Calculated properties

Crystal & Symmetry & System & Functional & Result \\
\hline
Ir2CoNiAl4 & P4/mmm, No. 123 & neutral O interstitial defect, 32-atom simulation cell & HISS & density of states within about 0.4 eV of the Fermi level 0.188 states/eV per atom; spin polarisation near the Fermi level 13.19 %; net spin moment of the cell 5.087 μB; largest spin moment on one atom 1.504 μB \\
Sc3Rh2PdGa3 & P31m, No. 157 & neutral Pd antisite on the Sc site, 27-atom simulation cell & MGGAC & density of states within about 0.4 eV of the Fermi level 0.558 states/eV per atom \\
Zr3Nb2MoN6 & P-6m2, No. 187 & - & DFT-HSE06 & density of states within about 0.4 eV of the Fermi level 0.343 states/eV per atom \\
SiSn & Pmna, No. 53 & - & DFT-HSE06 & density of states within about 0.4 eV of the Fermi level 0.072 states/eV per atom \\